Calculated properties

HSE06 predicts that ordered Mo0.25W0.75O3 (P4, tetragonal) has a calculated band gap of 1.56 eV.

HSE12s predicts that wolframite-type InVO4 has a calculated smallest direct gap of 3.329 eV.

r2SCAN gives YNi2Ge (R-3m, rhombohedral) a volume of 16.5 Å³/atom.

DD-r2SCANH predicts that FrTl2NbSe4 (I-42m, tetragonal) has a calculated band gap of 3.38 eV.